Simulation summary

crystal & symmetry & case & functional & remark & result \\
\hline
corundum (Al$_{2}$O$_{3}$) & - & Ga–H complex ($\mathrm{Ga_{Al}}$–$\mathrm{H_{i}}$) & r²SCAN & some electrons of Ga_Al–H_i(-2) may be the host's own & trap level E$_{t}$ − E$_{v}$ (−1/−2) 7.05 eV \\
lanthanum copper antimonide La$_{3}$Cu$_{3}$Sb$_{4}$ & I$\bar{4}$3d, cubic & Te dopant on a Sb site & r2SCAN with HSE06 band edges & - & trap level E$_{t}$ − E$_{v}$ (+1/0) 0.53 eV; trap depth E$_{c}$ − E$_{t}$ (+1/0) 0.01 eV \\
diamond-cubic Ge & - & Al–N complex ($\mathrm{Al_{Ge}}$–$\mathrm{N_{Ge}}$) & r²SCAN & - & trap level E$_{t}$ − E$_{v}$ (0/−2) 0.32 eV \\
zinc-blende ZnS & F-43m & Ag on Zn's site next to a vacancy of Zn & r²SCAN & Ag_Zn–v_Zn(+1) can rearrange into a lower defect; the host may rearrange around Ag_Zn–v_Zn(+1); the host may rearrange around Ag_Zn–v_Zn(0); Ag_Zn–v_Zn can rearrange into a lower defect & trap level E$_{t}$ − E$_{v}$ (+1/0) -0.04 eV \\
Ca2(C2O4)Cl2·2H2O & C2/m & H vacancy & r2SCAN with HSE06 band edges & - & trap level E$_{t}$ − E$_{v}$ (+1/0) 1.30 eV; trap depth E$_{c}$ − E$_{t}$ (+1/0) 3.96 eV; trap level E$_{t}$ − E$_{v}$ (0/−1) 1.89 eV; trap depth E$_{c}$ − E$_{t}$ (0/−1) 3.36 eV \\
normal spinel MgIn$_{2}$S$_{4}$ & - & Al dopant on a Mg site & HSE & - & trap level E$_{t}$ − E$_{v}$ (+1/0) 2.70 eV; trap depth E$_{c}$ − E$_{t}$ (+1/0) 0.05 eV \\
strontium zirconium oxide Sr$_{2}$Zr$_{3}$O$_{8}$ & C2/m, monoclinic & O vacancy, atomic position 4i: 0.4, 0, 0.55 & HSE & further charges may be stable & trap level E$_{t}$ − E$_{v}$ (+2/+1) 3.54 eV; trap depth E$_{c}$ − E$_{t}$ (+2/+1) 1.96 eV; trap level E$_{t}$ − E$_{v}$ (+1/0) 4.41 eV; trap depth E$_{c}$ − E$_{t}$ (+1/0) 1.09 eV \\
CuHg2AlS4 & I-4 & interstitial H & r2SCAN with HSE06 band edges & - & trap level E$_{t}$ − E$_{v}$ (+1/0) 1.33 eV; trap depth E$_{c}$ − E$_{t}$ (+1/0) 0.01 eV \\